ScGaAl2S6 [C2/c] was studied in r2SCAN shifted to the HSE06 gap, where its refractive index at long wavelengths equals 2.45, its electronic permittivity equals 5.98, its refractive index at 589 nm equals 2.61, its birefringence at long wavelengths equals 0.072, its birefringence at 589 nm equals 0.087 and its onset of direct absorption at 1 per μm equals 2.67 eV. Cs2GeOS2 [C2/m, No. 12] was studied in r2SCAN+rVV10 shifted to the HSE06 gap, where its refractive index at long wavelengths equals 1.85, its electronic permittivity equals 3.42, its refractive index at 589 nm equals 1.89, its birefringence at long wavelengths equals 0.185, its birefringence at 589 nm equals 0.214 and its Abbe number equals 26. KCm(NH2)4 [C2/c, No. 15] was studied in r2SCAN shifted to the HSE06 gap, where its refractive index at long wavelengths equals 1.70, its electronic permittivity equals 2.88, its refractive index at 589 nm equals 1.73, its birefringence at long wavelengths equals 0.034, its birefringence at 589 nm equals 0.043 and its Abbe number equals 30. Tl2HgUS4 [P2/m] was studied in r2SCAN+rVV10 shifted to the HSE06 gap, where its refractive index at long wavelengths equals 2.87, its electronic permittivity equals 8.24, its refractive index at 589 nm equals 3.29, its birefringence at long wavelengths equals 0.186, its birefringence at 589 nm equals 0.622 and its onset of direct absorption at 1 per μm equals 1.41 eV. Within r2SCAN shifted to the HSE06 gap, HoYAc2O6 [P21/c, No. 14] is found to have a refractive index at long wavelengths of 1.99, an electronic permittivity of 3.94, a refractive index at 589 nm of 2.02, a birefringence at long wavelengths of 0.031, a birefringence at 589 nm of 0.034 and a Abbe number of 43. Within r2SCAN shifted to the HSE06 gap, NaNbSe2 [P63/mmc] is found to have a refractive index at long wavelengths of 3.38, an electronic permittivity of 11.4, a refractive index at 589 nm of 3.99, a birefringence at long wavelengths of 0.845, a birefringence at 589 nm of 1.326 and an onset of direct absorption at 1 per μm of 1.52 eV. PbB5O7F3 [Cmc21, No. 36] was studied in r2SCAN shifted to the HSE06 gap + spin-orbit coupling, where its refractive index at long wavelengths equals 1.63, its electronic permittivity equals 2.66, its refractive index at 589 nm equals 1.65, its birefringence at long wavelengths equals 0.087, its birefringence at 589 nm equals 0.091 and its Abbe number equals 54. Within r2SCAN+rVV10 shifted to the HSE06 gap, CsBaPaS4 [I4mm, No. 107] is found to have a refractive index at long wavelengths of 2.28, an electronic permittivity of 5.20, a refractive index at 589 nm of 2.46, a birefringence at long wavelengths of 0.049, a birefringence at 589 nm of 0.023 and an onset of direct absorption at 1 per μm of 2.81 eV.